Crystal, Case, Method, Remark, Result
aqueous oxidation of the Ge-Ge bond of GeH3-GeH3 (a cluster model of germanium) by H2O2 with HCl, "3 extra explicit H2O, preassociated etchant at 1 mol/L, concerted oxidation", ωB97M-V/SMD//B3LYP-D4, "this method missed its lab check; the change with temperature is unreliable; probably too high, as this functional overestimates saddles with a long O-O bond; ωB97M-V's barriers for Ge and SiGe are far above those from measured etch rates", Gibbs free energy barrier at 80 °C (largest rise from the reactants or any preceding minimum) 161.3 kJ/mol; decadic logarithm of the Eyring–Polanyi rate per bond in s⁻¹ at 80 °C with the pre-formed etchant complex at 1 mol dm⁻³ -11.0
Al silicate Si-O scission by F⁻(aq) (cluster model SiF3-OAl(OH)2(H2O)), "3 additional explicit H₂O, etchant at 1 mol L⁻¹, associative reaction path", ωB97M-V/SMD//B3LYP-D4, "this method missed its lab check; the change with temperature is unreliable; the metal has fewer neighbors than in many solids, so may react far more easily than its film; the metal may hold too few waters; forms with a further bridge, which can be much lower, were left out", Gibbs free energy barrier at 80 °C (largest rise from the reactants or any preceding minimum) 30.7 kJ/mol; log10 of the pseudo-first-order Eyring rate constant per bond in s⁻¹ at 80 °C and 1 mol/L etchant 8.3